Calculated properties

formula & case & theory & remark & result \\
\hline
Si–N bond cleavage in Si(NH$_{2}$)$_{3}$-NHBH$_{2}$ (a cluster model of SiBN) by HF in aqueous solution & associative pathway, 3 additional explicit waters, etchant concentration 1 mol/L & r2SCAN-D4/SMD//B3LYP-D4 & this method missed its lab check; the change with temperature is unreliable; probably overstates the barrier, as another protonated group would leave first; ωB97M-V's Si-N barriers are far below those from measured etch rates & log10 of the Eyring rate per bond in s⁻¹ (80 °C, 1 mol/L of etchant) 0.2 \\
Si–Ge bond cleavage in Si(GeH$_{3}$)(OH)F-GeH$_{3}$ (a cluster model of SiGe) by OH⁻ in aqueous solution & associative pathway, 3 additional explicit waters, etchant concentration 1 mol/L & ωB97M-V/C-PCM//B3LYP-D4 & this method missed its lab check; the change with temperature is unreliable; ωB97M-V's barriers for Ge and SiGe are far above those from measured etch rates & log10 of the Eyring rate per bond in s⁻¹ (80 °C, 1 mol/L of etchant) 6.6 \\
cleavage of the Si–Cl bond in the SiH(SiH$_{3}$)$_{2}$–Cl cluster model of halogen-etched silicon by HF$_{2}$⁻ in aqueous solution & associative pathway, 3 additional explicit waters, etchant concentration 1 mol/L & r2SCAN-D4/SMD//B3LYP-D4 & this method missed its lab check; the change with temperature is unreliable; rough, as its top isn't a saddle & log10 of the Eyring rate per bond in s⁻¹ (80 °C, 1 mol/L of etchant) 7.5 \\
Si–N bond cleavage in Si(CH$_{2}$SiH$_{3}$)(OH)$_{2}$-NHSiH$_{3}$ (a cluster model of SiCN) by H$_{2}$F$_{3}$⁻ in aqueous solution & associative pathway, 3 additional explicit waters, etchant concentration 1 mol/L & ωB97M-V/C-PCM//B3LYP-D4 & this method missed its lab check; the change with temperature is unreliable; ωB97M-V's Si-N barriers are far below those from measured etch rates & log10 of the Eyring rate per bond in s⁻¹ (80 °C, 1 mol/L of etchant) 1.6 \\
Sn–N bond cleavage in Sn(OH)$_{3}$-NHSn(OH)$_{3}$ (a cluster model of an oxidized tin nitride surface) by H$_{3}$PO$_{4}$ in aqueous solution & microsolvated by 3 extra waters, 1 mol/L etchant, metal binds the entering ligand first & PBE0-D3(BJ)/SMD//B3LYP-D4 & this method missed its lab check; rough, as its top isn't a saddle; the metal has fewer neighbors than in many solids, so may react far more easily than its film; the metal may hold too few waters; ωB97M-V's barriers on metals are below measured ones; forms with a further bridge, which can be much lower, were left out & log10 of the Eyring rate per bond in s⁻¹ (25 °C, 1 mol/L of etchant) 1.6 \\
oxidation of the Si–H bond in the silicon cluster model Si(SiH$_{3}$)$_{2}$(OH)–H by ClO⁻ in aqueous solution & microsolvated by 3 additional H2O, c(etchant) = 1 mol/L, oxidation in multiple steps & ωB97M-V/C-PCM//B3LYP-D4 & this method missed its lab check; the change with temperature is unreliable; only the oxidant's O transfer was searched, and its Cl transfer may be much faster & log10 of the Eyring rate per bond in s⁻¹ (80 °C, 1 mol/L of etchant) 1.5 \\
NH$_{3}$-assisted hydrolysis of the Ge–Ge bond in the germanium cluster model Ge(OH)$_{3}$-GeH$_{3}$ in aqueous solution & associative pathway, 3 additional explicit waters, etchant concentration 1 mol/L & PBE0-D3(BJ)/SMD//B3LYP-D4 & this method missed its lab check; the change with temperature is unreliable; ωB97M-V's barriers for Ge and SiGe are far above those from measured etch rates & log10 of the Eyring rate per bond in s⁻¹ (80 °C, 1 mol/L of etchant) -4.0 \\
aqueous reaction between the NH$_{2}$O⁻ anion and SiH$_{3}$-H that breaks the Si–H bond & associative pathway, 3 additional explicit waters, etchant concentration 1 mol/L & PBE0-D3(BJ)/SMD//B3LYP-D4 & this method missed its lab check; the change with temperature is unreliable & log10 of the Eyring rate per bond in s⁻¹ (80 °C, 1 mol/L of etchant) 2.2 \\
aqueous SiF$_{3}$-N(CH$_{3}$)$_{2}$ + F⁻ reaction (Si–N cleavage, SiCN cluster model) & associative pathway, 3 additional explicit waters, etchant concentration 1 mol/L & PBE0-D3(BJ)/SMD//B3LYP-D4 & this method missed its lab check; the change with temperature is unreliable; rough, as its top isn't a saddle; ωB97M-V's Si-N barriers are far below those from measured etch rates & log10 of the Eyring rate per bond in s⁻¹ (80 °C, 1 mol/L of etchant) 5.2 \\
the aqueous cleavage of the Ti-O bond of Ti(OH)3-OTi(OH)3 (a cluster model of TiO2) by F⁻ & 1 further explicit water, etchant at 1 mol/L, a path on which the metal first binds the new group & LC-ωPBE-D3(BJ)/SMD//B3LYP-D4 & this method missed its lab check; the change with temperature is unreliable; the metal has fewer neighbors than in many solids, so may react far more easily than its film; the metal may hold too few waters; with so few waters the barrier may be far off; ωB97M-V's barriers on metals are below measured ones; forms with a further bridge, which can be much lower, were left out & log10 of the Eyring rate per bond in s⁻¹ (80 °C, 1 mol/L of etchant) 6.3 \\
aqueous oxidation of the Si-H bond of Si(OH)-H on an edge of a ten-atom cage cut from silicon and capped with H, as on a (100) face (a cluster model of silicon) by ClO⁻ & microsolvated by 3 additional H2O, c(etchant) = 1 mol/L, oxidation in multiple steps & r2SCAN-D4/SMD//B3LYP-D4 & this method missed its lab check; the change with temperature is unreliable; only the oxidant's O transfer was searched, and its Cl transfer may be much faster & log10 of the Eyring rate per bond in s⁻¹ (80 °C, 1 mol/L of etchant) 6.6 \\
Mo–O bond cleavage in MoO$_{2}$(OH)-OMoO$_{2}$OH (a cluster model of MoO$_{3}$) by OH⁻ in aqueous solution & no added explicit waters, c(etchant) = 1 mol dm⁻³, via hydrolysis & PBE0-D3(BJ)/SMD//B3LYP-D4 & this method missed its lab check; the change with temperature is unreliable; the metal has fewer neighbors than in many solids, so may react far more easily than its film; the metal may hold too few waters; with so few waters the barrier may be far off; ωB97M-V's barriers on metals are below measured ones; forms with a further bridge, which can be much lower, were left out & log10 of the Eyring rate per bond in s⁻¹ (80 °C, 1 mol/L of etchant) 8.8 \\